We ran r²SCAN+rVV10 on CsRbTe (No. 62) and found that its average volume per atom is 47.6 Å3/atom. We ran HSEsol on Li3LuO3 (No. 148) and found that its average volume per atom is 10.2 Å3/atom.